Calculated properties

| Formula | Symmetry | Case | Method | Remark | top zone-centre optical mode [1/cm] |
|---|---|---|---|---|---|
| tetragonal Fe₂Co | I4/mmm | at 16 GPa | HISS | without LO-TO splitting | 367 |
| Zn4SeSPo2 | I-4 | +3% uniaxial strain along [110], other dimensions held | HSE06 hybrid DFT | without LO-TO splitting | 262 |
| HfPd6Zn | P4/mmm | +0.75% biaxial strain in the (001) plane | SevenNet-0 (machine-learned potential) | without LO-TO splitting | 171 |
| L12 Fe₃Ga | - | - | MACE-MPA-0 (machine-learned potential) | without LO-TO splitting | 224 |
| hexagonal ordered Sn₀.₂₅Si₀.₇₅ | P6̄m2 | - | DFT (PBEsol) | without LO-TO splitting | 462 |
| cubic MgHf₃N₄ | Pm3̄m | - | DFT (PBEsol) | without LO-TO splitting | 543 |
| hexagonal Cd₂HgS₃ | P6₃mc | - | PET-OMat-S (machine-learned potential) | without LO-TO splitting | 277 |
| tetragonal Na₂HgTe₂ | I4/mmm | - | N12 | without LO-TO splitting | 202 |
| tetragonal HfZrMoPd | P4mm | - | DFT (PBEsol) | without LO-TO splitting | 219 |
| monoclinic SbFeO₃ | Pm | - | CHGNet 0.3.0 (machine-learned potential) | not the ground state; without LO-TO splitting | 496 |
| cubic Ni₂P | Fm3̄m | - | r2SCAN meta-GGA | without LO-TO splitting | 365 |
| trigonal Ca₂FeO₃ | P3̄m1 | - | HSE06 hybrid DFT | without LO-TO splitting | 528 |